DFT results

compound & symmetry & case & theory & incompressibility [GPa] \\
\hline
In3Al5As3Sb5 & R3m & - & PET-OMat-S (machine-learned potential) & 48 \\
CsCoS₂ & R3m, #160 & in the unit cell of CsIrS₂ & r²SCAN & 46 \\